Simulation summary

At the r2SCAN level, Ti5Ga3 (P63/mcm) shows a Ti root mean square displacement (1D RMSD) at 298 K of 0.075 Å and a Ga root mean square displacement (1D RMSD) at 298 K of 0.076 Å.

At the r2SCAN level, cubic Mn-Co-Al compound Mn2CoAl (F-43m) shows a Mn root mean square displacement (1D RMSD) at 298 K of 0.066 Å, a Co root mean square displacement (1D RMSD) at 298 K of 0.066 Å and an Al root mean square displacement (1D RMSD) at 298 K of 0.071 Å.

According to r2SCAN, Sm2OSeF2 (P63/m) has a Sm root mean square displacement (1D RMSD) at 298 K of 0.069 Å, an O root mean square displacement (1D RMSD) at 298 K of 0.076 Å, a Se root mean square displacement (1D RMSD) at 298 K of 0.080 Å and a F root mean square displacement (1D RMSD) at 298 K of 0.089 Å.

At the r2SCAN level, monoclinic K2CdP2O7 (C2/c) shows a K root mean square displacement (1D RMSD) at 298 K of 0.130 Å, a Cd root mean square displacement (1D RMSD) at 298 K of 0.090 Å, a P root mean square displacement (1D RMSD) at 298 K of 0.084 Å and an O root mean square displacement (1D RMSD) at 298 K of 0.116 Å.